| Formula | Space group | System | Functional | Remark | Result |
|---|---|---|---|---|---|
| HfCoSi | #62 | +2.4% biaxial strain parallel to (001) | DFT (r2SCAN) | - | a-axis length 6.513 Å; lattice constant b 3.903 Å; c-axis length 6.873 Å; crystallographic density Dx 10.10 g/cm^3; mean nearest-neighbour distance 2.458 Å; minimum first-shell coordination distance d_min of Hf 2.696 Å |
| Sc₂TiZnN | #123 | -4.5% strain along [001], no Poisson relaxation | DFT (r2SCAN) | - | calculated energy gap 0.00 eV |
| PbBe₃S₃Se | #25 | - | DFT (r2SCAN) | doubtful | electron band mass 0.72 mₑ |
| Pd₄Ag₅ | #71 | in the Pd₄Cu₅ lattice | HLE17 | - | electronic DOS in a window of about ±0.2 eV centered on the Fermi energy 0.209 states/eV per atom |
| BeNa₂GeS₄ | #82 | - | PET-OMat-S (machine-learned potential) | - | average volume per atom 21.3 Å³/atom |
| CsMnI₃ | #221 | - | hybrid DFT (HSE06) | - | magnetic moment per atom 0.00 μB/atom |
| Pd₃Si | #221 | - | MACE-MPA-0 (machine-learned potential) | - | average volume per atom 14.6 Å³/atom |
| Mo₂RuTe₄ | #2 | - | B1WC | - | calculated smallest direct gap 0.748 eV |